Calculated properties

Crystal & System & Theory & Remark & Spacing between the facing atomic planes of layers 1 and 2 (from the bottom) [Å] & Spacing between the facing atomic planes of layers 2 and 3 (from the bottom) [Å] & Spacing between the facing atomic planes of layers 3 and 4 (from the bottom) [Å] & Spacing between the facing atomic planes of layers 4 and 5 (from the bottom) [Å] & Spacing between the facing atomic planes of layers 5 and 6 (from the bottom) [Å] \\
\hline
6-layer stack of BN in Ab Ca Ab Ca Ab Bc stacking & sites labeled bottom to top, uppercase for anions and lowercase for cations & rev-vdW-DF2 & not checked against measurements & 3.269 & 3.258 & 3.257 & 3.258 & 3.272 \\